{"formula": "reaction Mo(Cp)* → Mo(cyclo[CCHCHCHCH])* + H* on Si-terminated Mo5Si3(110)", "xc": "r²SCAN+rVV10//rev-vdW-DF2", "remark": "the same calculation in rev-vdW-DF2 missed its lab check", "activation barrier from the adsorbed reactant [eV]": 1.54}
{"formula": "dissociation of adsorbed 1,3-cyclohexadiene into adsorbed cyclo[CH2CHCHCHCHCH] and adsorbed H on Cu(111)", "case": "chd: 1,3-cyclohexadiene", "xc": "r²SCAN+rVV10//rev-vdW-DF2", "remark": "the same calculation in rev-vdW-DF2 missed its lab check", "activation barrier from the adsorbed reactant [eV]": 0.54, "energy of the transition state relative to the gas-phase reactant [eV]": -0.46}
{"formula": "H transfer from adsorbed C2H6 to the Si/Ti-terminated C54-TiSi2(131) surface (unit cell with a < b < c) to give C2H5* and H*", "xc": "r²SCAN+rVV10//rev-vdW-DF2", "remark": "the same calculation in rev-vdW-DF2 missed its lab check; the barrier may be too low, as DFT didn't follow the whole path", "activation barrier from the adsorbed reactant [eV]": 0.93, "energy of the transition state relative to the gas-phase reactant [eV]": 0.28}
{"formula": "formation of Mo(HBr)(NH2)* from Mo(NH3)Br* on the Mo/N-terminated (001) surface of β-Mo2N", "xc": "optB88-vdW//rev-vdW-DF2", "remark": "the same calculation in rev-vdW-DF2 missed its lab check; the path's real top is probably higher; only an estimate, as no saddle converged", "activation barrier from the adsorbed reactant [eV]": 2.60}